r2SCAN with semicore states predicts that a Ga atom (bonded to 5 O at 1.83 to 2.29 Å) in indium gallium oxide (amorphous, 2 In per 1 Ga) (defect-free, melt-quenched sample 3) (remark: such values missed their lab check; a learned potential made the glass) has a quadrupole coupling C_Q of ⁷¹Ga of 28.9 MHz. DFT-r2SCAN gives a Zn atom (neighbours O at 1.90, 1.92 and 2.01 Å; nearest metal In at 2.95 Å; 1.65 Å from the defect) with the most spin in its sphere at an O vacancy with one H 3.5 Å away (charge 0; as H on metal; the missing O was bonded to 1 In, 1 Ga and 2 Zn; the metals nearest to the vacant site are Zn at 1.6 Å, Ga at 2.1 Å, Zn at 2.2 Å, Zn at 2.2 Å and Zn at 3.6 Å) in amorphous InGaZnO4 (remark: not checked against measurements; a learned potential made the glass; the isotropic part lacks core polarization; this form is never the stable one in HSE06) an isotropic ⁶⁷Zn hyperfine coupling of 130 MHz, a principal ⁶⁷Zn hyperfine value (smallest in size) of 120 MHz, a principal ⁶⁷Zn hyperfine value (middle in size) of 124 MHz and a principal ⁶⁷Zn hyperfine value (largest in size) of 145 MHz. DFT-PBEsol predicts that randomly placed Al atoms on La sites in LaAl2 (space group Fd-3m, cubic) (5.9 defects per 100 lattice sites, i.e. 18% of the La sublattice) has a typical distance from La to the nearest La of 3.48 Å, a typical distance from La to the nearest Al of 3.23 Å and a typical distance from Al to the nearest Al of 2.79 Å. optB86b-vdW gives an AP-stacked CdCl2-on-SnSe2 bilayer at 50% of the way from AbC AcB to AbC BaC stacking (stacking listed bottom to top, anions in uppercase, layers strained to a common in-plane lattice constant) (remark: not checked against measurements) an electrostatic potential step (vacuum above minus below) of 67.1 mV. PBE0-D3(BJ)//ωB97X-D3(BJ) predicts that the protolysis of Al(CH3CH(CH3)O)(CH3)2 by CH3SH in the gas phase, giving Al(CH3CH(CH3)O)(CH3S)(CH3) and CH4 (remark: the same calculation in ωB97M-V missed its lab check on activation energies) has an activation enthalpy at 298 K (from separated reactants, singlet path) of 5.3 kJ/mol. DFT-r2SCAN gives the complex formed by selenium-site oxygen and a missing selenium atom in 2H-tungsten(IV) selenide (2H polytype, at the measured lattice, charge -1, Cs but nearly C3v symmetry, local vibrational mode: the 3rd highest of 3) an isotope shift of the harmonic wavenumber (¹⁸O in place of ¹⁶O at the defect's O) of -26.1 cm-1. rev-vdW-DF2 with spin-orbit coupling gives an antiparallel bilayer of CdI2-type ZnCl2 on GaS in AbbA CbA stacking (stacking listed bottom to top, anions in uppercase, layers strained to a common in-plane lattice constant) (remark: not checked against measurements) a valence band maximum relative to the vacuum above (at 0.27 of the way from Γ to K) of -6.349 eV, a share of the valence band maximum on layer 1 from the bottom of 96 %, a share of the valence band maximum on layer 2 from the bottom of 4 %, a conduction band minimum relative to the vacuum above (at M) of -3.891 eV, a share of the conduction band minimum on layer 1 from the bottom of 87 % and a share of the conduction band minimum on layer 2 from the bottom of 13 %. harmonic transition-state theory on optB88-vdW//rev-vdW-DF2 gives the reaction Ni(tmeda)Cl2* + AlH(CH3)2* → Ni(tmeda)Cl* + AlH(CH3)2Cl* on Al-terminated Ni2Al3(10-11) (tmeda: tetramethylethylenediamine) (remark: the same calculation in rev-vdW-DF2 missed its lab check on barriers; a lower path, on which other bonds change too, may exist; a much lower path may exist) a log10 of the forward rate constant in s⁻¹ (200 °C, per site at unit coverages) of -0.9, a log10 of the forward rate constant in s⁻¹ (300 °C, per site at unit coverages) of 1.5, a log10 of the forward rate constant in s⁻¹ (400 °C, per site at unit coverages) of 3.2 and a log10 of the backward rate constant in s⁻¹ (300 °C, per site at unit coverages) of -2.2. r2SCAN+rVV10 predicts that a ferroelectric Pca2_1 Hf0.5Zr0.5O2(001) film sandwiched between O-terminated IrO2(100) electrodes under short-circuit conditions (8 cation planes thick, ordered alloy, rutile IrO2 strained to fit the film, abrupt single-domain model, polarization counted from cubic fluorite, with 1/2 O added for each outermost cation at its top interface, polarized toward the top interface, reached by spontaneous reversal from the opposite polarity) (remark: not checked against measurements; the reference film became distorted at an interface) has a shift of the top interface's electron barrier from the stoichiometric interface's (with the stoichiometric capacitor polarized the opposite way) of -0.90 eV. DD-r2SCAN gives the complex formed by silicon-site magnesium and a hydrogen interstitial in beta-trisilicon tetranitride (total spin moment of 1 μB in the -2 charge state and 0 μB in the -3 charge state) (remark: one charge is never the lowest (negative U); it has rearranged away from the named sites; the pair isn't bound at some charges; such values missed their lab check) a vertical emission energy if radiative (electron capture at charge -2) of 0.75 eV, a vertical photoionization energy (electron release from charge -3) of 4.88 eV, a vertical emission energy if radiative (hole capture at charge -3) of 2.07 eV and a vertical photoionization energy (hole release from charge -2) of 6.20 eV. r2SCAN on HSE06 geometries predicts that titanium-site cobalt in anatase titanium(IV) oxide (space group I4_1/amd, tetragonal) (charge -1, spin 2, about Cs symmetry, nucleus: O with 2 Ti at 1.86 to 1.94 Å and 1 Co at 1.99 Å, 1.99 Å from the atom with the most spin, mean of 2 alike) (remark: in a test radical the isotropic part was over 25% off the all-electron value) has an isotropic ¹⁷O hyperfine coupling a of -18.1 MHz and an axial ¹⁷O hyperfine coupling b (A∥ = a + 2b) of -2.88 MHz. transition-state theory on PBEsol gives a Mn adatom on Ti(0001) (remark: the same calculation in r2SCAN+rVV10 missed its lab check on barriers; a lower route may have been missed; the program warned about an electronic state; functionals disagree on its spin) a rate per path of hopping in the easiest direction (25 °C) of 2.8e+10 s⁻¹, a rate per path of hopping in the easiest direction (100 °C) of 8e+10 s⁻¹ and a rate per path of hopping in the easiest direction (250 °C) of 2.6e+11 s⁻¹. DFT-r2SCAN predicts that the complex formed by nitrogen-site sulfur and a native nitrogen interstitial in wurtzite aluminium nitride (charge 0, Cs symmetry, local vibrational mode: the 2nd highest of 2) (remark: may lie within the host's longitudinal optical band) has an isotope shift of the harmonic wavenumber (¹⁵N in place of ¹⁴N at the defect's N) of -20.0 cm-1. RPBE//rev-vdW-DF2 predicts that the reaction 2 Ru(Me-amd)2(CO)2(g) + 3/2 Si2H6(g) → Ru2Si3(s) + 4 CH3NCCH2(g) + 4 HCN(g) + 4 CO(g) + 21/2 H2(g) (Me-amd: N,N'-dimethylacetamidinate) (remark: this method missed its lab check, putting depositions too far uphill) has an electronic reaction energy of 11.51 eV, a reaction free energy with each gas at 1 bar (200 °C) of -3.29 eV, a reaction free energy with each gas at 1 bar (300 °C) of -5.89 eV and a reaction free energy with each gas at 1 bar (400 °C) of -8.49 eV. rev-vdW-DF2//r2SCAN+rVV10 predicts that the reaction O-SiH(NMe2)2* + H2O → O-SiH(NMe2)(OH)* + HNMe2 (co-reactant's ligand exchange; following O-H* + SiH(NMe2)3 → O-SiH(NMe2)2* + HNMe2; the grafted Si is bonded to one O of the surface) on hydroxylated monoclinic HfO2 (-111) with terminal and bridging OH densities of 2.3 and 2.3 nm⁻² respectively (lateral cell size 1.31 nm²) (remark: not checked against measurements; includes a rearrangement after desorption; the by-product is still bonded) has a desorption energy of the gaseous product of -0.24 eV. ωB97M-V//ωB97X-D3(BJ) predicts that the gas-phase ligand substitution of Ga(C2H5)3 with SiH3N(CH3)2, giving Ga(N(CH3)2)(C2H5)2 and releasing SiH3CH2CH3 (remark: not checked against measurements) has a reaction enthalpy at 298 K of -17.2 kJ/mol, a Gibbs energy of reaction at 100 °C and 1 bar of -16.5 kJ/mol, a Gibbs energy of reaction at 200 °C and 1 bar of -16.8 kJ/mol, a Gibbs energy of reaction at 300 °C and 1 bar of -17.2 kJ/mol and a Gibbs energy of reaction at 400 °C and 1 bar of -17.6 kJ/mol. DFT-r2SCAN predicts that the 48 In atoms in indium zinc oxide (amorphous, 2 In per 1 Zn) (defect-free, melt-quenched sample 5) (remark: not checked against measurements; a learned potential made the glass) has a standard deviation over atoms of the initial-state In 1s shift of 0.23 eV, a lowest initial-state In 1s binding-energy shift (relative to their mean) of -0.42 eV and a highest initial-state In 1s binding-energy shift (relative to their mean) of 0.57 eV. r2SCAN+rVV10 gives a capacitor stack at 0 V (film: wurtzite Zn0.67Mg0.33O (0001), both electrodes: B-terminated ZrB2 (0001)) (8-cation-layer monodomain film, minority cations ordered in zigzag chains, sharp interfaces, AlB2-structure ZrB2 electrodes strained to the film lattice) (remark: not checked against measurements; carriers spilled into the film in r2SCAN+rVV10, so barriers and fields reflect a pinned band edge, not the interface) an out-of-plane zero-field polarization of the structure in the film's middle (counted from the layered hexagonal structure) of 88.4 μC/cm² and an electric displacement field in the film's middle of 93.0 μC/cm². r2SCAN-D4//ωB97X-D3(BJ) gives the reactant complex of the gas-phase abstraction Co(tmeda)Cl2 + NH2 → Co(CH3N(CH3)CH2CHN(CH3)CH3)Cl2 + NH3 (triplet; tmeda: tetramethylethylenediamine) (remark: not checked against measurements; spin-contaminated) an enthalpy at 298 K relative to the separated reactants of -83.6 kJ/mol. DFT-HSE06 gives Be on Ga's site next to In on Ga's site in wurtzite GaN (space group P63mc) (charge 0, spin 1/2, about C1 symmetry) a net spin on all the Be atoms of 0.01 electrons, a net spin on all the Ga atoms of -0.01 electrons, a net spin on all the In atoms of 0.00 electrons and a net spin on all the N atoms of 1.01 electrons. rev-vdW-DF2 predicts that the reaction Rh(hfac)(CO)2* → Rh(CF3C(O)CC(CF3)O)(CO)2* + H* on Rh(111) precovered with 10.2 Si per nm² (1.57 nm² cell, hfac: hexafluoroacetylacetonate) (remark: this method missed its lab check on clean surfaces' barriers; the barrier may be too high, as the path starts above the reactants' lowest state; the surface itself rearranges) has an energy of the transition state relative to the gas-phase reactant of -2.27 eV. DFT-HSE06 predicts that Al on Ge's site next to F on O's site in α-quartz GeO2 (space group P3121) (in its lowest form at each charge) (remark: its two charges lie on unlike sites or axes; not checked against measurements) has a transition level above valence band (+1/0) of 0.56 eV, a pressure coefficient of the transition level's height above the valence band (+1/0) of 21 meV/GPa and a pressure coefficient of the transition level's depth below the conduction band (+1/0) of 35 meV/GPa. DFT-r2SCAN gives an O atom (bonded to 2 Ga and 1 Zn; 2.95 Å from the defect) at an O vacancy holding one H (charge +1; as H on metal; the missing O was bonded to 2 Ga and 1 Zn; nearest metals Ga at 1.7 Å, Zn at 2.0 Å, Ga at 2.9 Å, Zn at 3.1 Å and Ga at 3.4 Å) in gallium zinc oxide (amorphous, 1 Ga per 5 Zn) (remark: not checked against measurements; a learned potential made the glass; without the cell's charged background, about 0.2 eV higher per unit of positive charge; with the core hole its sign may differ) an initial-state O 1s binding-energy shift (relative to its element's mean in the defect-free film) of 0.67 eV and an initial-state O 1s binding-energy shift (relative to the same atom without the defect) of 0.35 eV. r2SCAN ΔSCF on r2SCAN+rVV10 geometries gives a Cl atom (bonded to Zr, and to Si of the surface; one of 2 alike) of intact adsorbed ZrCl4 on bare Si0.5Ge0.5(100) in the p(2×2) buckled-dimer reconstruction (adsorbate coverage of 0.82 per nm²) (remark: its lab check passed, but had no case like this; one random arrangement of the alloy) a core-level Cl 2p3/2 binding energy (from the vacuum level of the adsorbate-free surface, calibrated to one measured line) of 204.64 eV.